DFT results

## ordered TiGe₀.₅Si₁.₅ (110) surface in No. 20, t_film = 6.0 Å
PBEsol results
workfunction: 4.7 eV

## Li₂Pt (112̄0) surface in No. 191, t_film = 8.3 Å
PBEsol results
workfunction: 3.4 eV